First-principles data

Crystal; System; Theory; Remark; Result
wurtzite Al₀.₆₇Sc₀.₃₃N co-doped with Zn (2.08% of cation sites) and Si (2.08% of cation sites); stress-free, one quasi-random Al30Sc16SiZnN48 cell, single domain; HSE06; the same calculation in r2SCAN+rVV10 missed its lab check; "piezoelectric charge constant d33 22.3 pm/V; piezoelectric charge constant d31 -8.0 pm/V; piezoelectric charge constant d15 -2.4 pm/V; effective piezoelectric coefficient d33,f of a clamped film along c 12.13 pm/V"
amorphous Ga-Zn mixed oxide with a molar Ga-to-Zn ratio of 1:5; "Zn atom (bonded to 4 O; 2.42 Å from the defect) at interstitial H (charge -1; as a hydroxyl; nearest metals Zn at 2.4 Å, Zn at 2.4 Å, Zn at 2.4 Å, Ga at 2.9 Å and Zn at 2.9 Å)"; r2SCAN; "not checked against measurements; a learned potential made the glass; metals trap two of the electrons, and in HSE06 such forms are almost never as stable as charge +1; without the cell's charged background, about 0.2 eV higher per unit of positive charge; with the core hole its sign may differ"; "initial-state Zn 1s binding energy relative to the average for zinc in the defect-free film 0.35 eV; initial-state contribution to the Zn 1s binding energy shift, referenced to the same atom with no defect present 0.19 eV"